DFT results

(11-20) Ti2Pt2GeSi surface [R3m, #160], 10.4 Å thick by r²SCAN+rVV10+SOC (remark: doubtful: it includes the strain energy of another functional's geometry) -> E_surf 2.43 J m⁻²